DFT results

Within RPBE//rev-vdW-DF2, the reaction AlH2(Cp)* → AlH2* + (Cp)* on Al-terminated RuAl(100) is found to have an intrinsic activation energy of the surface step, from the adsorbed reactant of 0.77 eV and an ETS − E(gas-phase reactant) of -0.83 eV. thermal ALD of NbSi2 on Si-terminated NbSi2(10-12) using NbCl5 and then SiH3N(CH3)2 (doses: 10 Pa for 2 s then 100 Pa for 10 s, with 5 s purges) was studied in a mean-field microkinetic model on RPBE//rev-vdW-DF2 (worse than guessing on published processes) (remark: this model missed its lab check; some by-products' volatility is assumed; saturation is unsure, as dense layers rebuild the surface; self-limited growth), where its net growth per cycle (GPC) of Nb at 300 °C equals 1.4 atoms/nm² and its net growth per cycle (GPC) of Si at 300 °C equals 2.8 atoms/nm². An O atom (bonded to 1 In, 1 Ga and 1 Zn; 3.13 Å from the defect) at an O vacancy (charge +2; the missing O was bonded to 1 In and 3 Zn; nearest metals Zn at 2.1 Å, In at 2.2 Å, Zn at 2.7 Å, Zn at 2.8 Å and Ga at 3.3 Å) in amorphous InGaZnO4 of low density (5.53 g/cm³) was studied in HSE06 on r²SCAN geometries (remark: such values missed their lab check; a learned potential made the glass), where its NQCC C_Q for ¹⁷O equals 5.94 MHz. gaseous SiCl2(OMe2)⁺ (doublet, cation of: dichloro(dimethyl ether)silicon) was studied in ωB97X-D3(BJ), where its silicon–chlorine distance (centre to ligand) equals 1.999 Å, its Si–O distance equals 1.784 Å, its Cl-Si-Cl bond angle equals 114 deg and its angle Cl-Si-O equals 104 deg.